Simulation summary

H-terminated Si(111) (one H per surface Si atom), band of the N-C stretch of CH3 bonded to N (mixed with the C-C stretch of CH3 bonded to C; 3 modes per cell) at the reacting site after the step Si-H* + Hf(NEtMe)4 → Si-Hf(NEtMe)3* + HNEtMe, computational cell 1.2 nm² in area by rev-vdW-DF2 (remark: not checked against measurements; the product may have lower forms) -> IR intensity per cell with the field normal to the surface 7.2 km/mol
OH-terminated amorphous SiO$_2$ (4.1 OH nm⁻²), band of the rock of CH3 bonded to Si (mixed with the motion of the slab's own bonds; antisymmetric Si-C stretch of CH3 bonded to Si; the 3rd highest in wavenumber of 3 such; one mode per cell) at the reacting site after the step O-H* + O-SiMe2(NMe2)* → (O)2SiMe2* + HNMe2 (earlier: SiMe2(NMe2)2 binds at O-H and loses NMe2 as HNMe2), computational cell 1.5 nm² in area by GGA-PBEsol (remark: not checked against measurements; one small patch, and a learned potential made the glass; the product may have lower forms; less sure, as it couples to atoms that were held; rough, from few k-points) -> IR intensity per cell summed over both in-plane directions 51 km/mol
β-Si3N4(0001) with 6.0 NH2 and 6.0 NH per nm², band of the N-H stretch of weakly hydrogen-bonded NH2 bonded to Hf and Si (the lower in wavenumber of 2 such; one mode per cell) at the reacting site after the step N-HfCl3* + NH3 → N-HfCl2(NH2)* + HCl (earlier: HfCl4 binds at N-H and loses Cl as HCl), 1.5 nm² cell by GGA-PBEsol (remark: not checked against measurements; the product may have lower forms; rough, from few k-points) -> IR intensity per cell summed over both in-plane directions 37 km/mol